{"compound": "La₂NiCoO₆", "space_group": "P2₁/c", "method": "r2SCAN+U", "ρ [g/cm^3]": 7.11, "decomposition energy ΔE_d (compound minus competing phases) [meV/atom]": -12}
{"compound": "Cs₃HgMn₂Cl₉", "space_group": "R3̄m", "method": "r2SCAN+U+rVV10", "ρ [g/cm^3]": 4.05, "decomposition energy ΔE_d (compound minus competing phases) [meV/atom]": 9}
{"compound": "Co₈N", "space_group": "P4/mmm", "method": "r²SCAN", "ρ [g/cm^3]": 8.62, "cohesive energy of the solid [eV per atom]": 4.66, "total density of states (TDOS) at E_F [per eV per atom]": 0.779}
{"compound": "Li7Zr2N5", "space_group": "R3m", "method": "r²SCAN", "ρ [g/cm^3]": 3.71, "decomposition energy ΔE_d (compound minus competing phases) [meV/atom]": 85}
{"compound": "ZnIn2Te4", "space_group": "R3m", "method": "r2SCAN+rVV10", "ρ [g/cm^3]": 5.93, "decomposition energy ΔE_d (compound minus competing phases) [meV/atom]": 74, "cohesive energy of the solid [eV per atom]": 2.83, "experiment": "ZnIn2Te4 (thiogallate, I-4): density 5.82 g/cm³"}
{"compound": "MgHPO₃·H₂O", "space_group": "Pmn2₁", "method": "PBE", "ρ [g/cm^3]": 1.88, "decomposition energy ΔE_d (compound minus competing phases) [meV/atom]": 11, "cohesive energy of the solid [eV per atom]": 4.41}
{"compound": "NbNiAs", "space_group": "Pnma", "method": "r²SCAN", "ρ [g/cm^3]": 8.87, "decomposition energy ΔE_d (compound minus competing phases) [meV/atom]": -34, "cohesive energy of the solid [eV per atom]": 5.24, "total density of states (TDOS) at E_F [per eV per atom]": 0.15}
{"compound": "ScZr", "space_group": "P6̄m2", "method": "PBE", "ρ [g/cm^3]": 4.75, "decomposition energy ΔE_d (compound minus competing phases) [meV/atom]": 26, "cohesive energy of the solid [eV per atom]": 5.15, "total density of states (TDOS) at E_F [per eV per atom]": 1.78}